First-principles data

Task: estimate the r²SCAN result for orthorhombic Co3Ga (Pmmn).
Answer: intensity reflection coefficient at 450 nm 56 %, intensity reflection coefficient at 550 nm 66 %, intensity reflection coefficient at 633 nm 69 % and intensity reflection coefficient at 650 nm 70 %

Q: What does r2SCAN+rVV10 give for orthorhombic RbCdCl3 (Pnma)?
A: The slope of Eg versus pressure is 43.6 meV/GPa, the calculated change in band gap per unit volumetric strain is -1.09 eV, the calculated rate of change of the minimum vertical gap with the natural logarithm of volume is -1.73 eV and the bulk modulus of elasticity is 25.1 GPa.

Task: estimate the r²SCAN result for orthorhombic NiTi6N4 (Cmcm).
Answer: elastic stiffness C44 130 GPa, elastic stiffness C55 146 GPa and elastic stiffness C66 161 GPa

Task: estimate the HSE result for KNaAg2Se2 (P-3m1).
Answer: calculated electronic band gap 0.99 eV